Computed values

## a free-standing (110) film of 6 cation layers cut from rutile (P42/mnm) GeO2, 2×1 cell, bare, doped with 1 Si for Ge per 36 Å² cell, dopants in the second cation layer
LDA on r2SCAN+rVV10 geometries results
remark: not checked against measurements
solution energy (taking up α-cristobalite and giving off rutile GeO2): 0.220 eV per Si
doping-induced change in the vacuum level difference (dopant-side surface minus opposite surface): 0.06 eV